Computed values

r2SCAN+rVV10 run on SbSe (P-3m1), Cl substituting for Se (site 3 of 3), 1 in 24 finished: substitution energy = 0.0 eV
DFT (PBEsol) run on monoclinic Ga2NP (#8), cadmium incorporated on the gallium sublattice (CdGa) (site 1 of 6), 1-in-12 replacement finished: substitution energy = 1.4 eV
r2SCAN+rVV10 run on rhombohedral CoInF6 (#148), lead incorporated on the indium sublattice (PbIn), 1-in-4 replacement (remark: doubtful: the run may have ended in a false, metastable or unconverged electronic or spin state) finished: substitution energy = 1.5 eV
SevenNet-0+D3(BJ) (machine-learned potential) run on orthorhombic CuBSSe (#24), gallium incorporated on the boron sublattice (GaB), 1-in-10 replacement finished: substitution energy = -0.6 eV
HSE06 hybrid DFT run on cubic Al2RuTi (#216), scandium incorporated on the titanium sublattice (ScTi), 1-in-16 replacement (remark: doubtful: it includes the strain energy of another functional's geometry) finished: substitution energy = 0.7 eV
optPBE-vdW run on monoclinic dilithium cuprate (Li2CuO2) (#12), selenium incorporated on the oxygen sublattice (SeO), 1-in-12 replacement (remark: doubtful: it includes the strain energy of another functional's geometry) finished: substitution energy = 3.7 eV
DFT (PBEsol) run on Ba6PtAs2 (P-1), Pd substituting for Pt, 1 in 4 finished: substitution energy = 0.6 eV
DFT (PBEsol) run on trigonal Cd2MgS3 (#156), gallium incorporated on the cadmium sublattice (GaCd) (site 4 of 4), 1-in-12 replacement (remark: doubtful) finished: substitution energy = 0.8 eV
PET-MAD-S 1.6 (machine-learned potential) run on tetragonal Zr5Te4 (#87), magnesium incorporated on the zirconium sublattice (MgZr) (7-fold site), 1-in-15 replacement finished: substitution energy = 0.9 eV
HSE06 hybrid DFT run on orthorhombic beryllium silicon nitride (#33), indium incorporated on the silicon sublattice (InSi), 1-in-8 replacement (remark: doubtful: it includes the strain energy of another functional's geometry) finished: substitution energy = 7.3 eV
optB88-vdW run on tetragonal Ga3Rh4Hf (#123), zinc incorporated on the gallium sublattice (ZnGa) (site 2 of 3), 1-in-12 replacement (remark: doubtful: it includes the strain energy of another functional's geometry) finished: substitution energy = 0.0 eV
DFT-LDA run on triclinic AlIn6PSb6 (#1), mercury incorporated on the indium sublattice (HgIn) (site 3 of 3), 1-in-12 replacement (remark: doubtful: it includes the strain energy of another functional's geometry) finished: substitution energy = 0.7 eV
r2SCAN meta-GGA run on zincblende lithium bromide, iodine incorporated on the bromine sublattice (IBr), 1-in-27 replacement finished: substitution energy = 0.7 eV
MACE-MPA-0+D3(BJ) (machine-learned potential) run on orthorhombic Ga6PAs4Sb (#25), tellurium incorporated on the arsenic sublattice (TeAs) (site 3 of 4), 1-in-8 replacement finished: substitution energy = 0.3 eV
DFT (PBEsol) run on rhombohedral WTi (#146), scandium incorporated on the titanium sublattice (ScTi) (12-fold site), 1-in-16 replacement finished: substitution energy = 0.7 eV
r2SCAN meta-GGA run on Mg2YPd (Cmcm), Au substituting for Pd, 1 in 6 finished: substitution energy = -0.1 eV